Formula  Symmetry  Case  Functional  Lattice constant a [Å]  Lattice constant c [Å]  Density [g/cm³]  Mean distance to the nearest neighbour [Å]  Shortest distance from In to its first shell of neighbours [Å]  Longest distance from In to its first shell of neighbours [Å]
ScInGa₂O₆  R3  (0001)-plane biaxial strain: +1.6%  GGA-PBE  5.361  13.92  5.681  2.046  2.131  2.324